NH<sub>3</sub>/Ru(0001) with 1.9 EtCp nm⁻² preadsorbed, 1.59 nm² of surface per periodic cell; r²SCAN+rVV10//rev-vdW-DF2 (remark: the same calculation in rev-vdW-DF2 missed its lab check on clean surfaces; the clean surface's cell may differ in width); adsorption energy difference from the bare surface (positive if weaker): 0.40 eV
MoI<sub>2</sub> adsorbed on N-precovered Mo(110) with 10.7 N atoms per nm², 1.12 nm² of surface per periodic cell; optB88-vdW//rev-vdW-DF2 (remark: the same calculation in rev-vdW-DF2 missed its lab check on clean surfaces; the surface itself rearranges; a bond is so stretched that an adsorbate may be little more than its pieces; an adsorbed state may be short-lived; the layer has a lower arrangement that the search missed); adsorption energy difference from the bare surface (positive if weaker): 0.51 eV
H<sub>2</sub> adsorbed on Cl-precovered Rh(111) with 7.0 Cl atoms per nm², 1.01 nm² of surface per periodic cell; optB88-vdW//rev-vdW-DF2 (remark: the same calculation in rev-vdW-DF2 missed its lab check on clean surfaces; it may split as it lands; it binds differently on the clean surface); adsorption energy difference from the bare surface (positive if weaker): 0.34 eV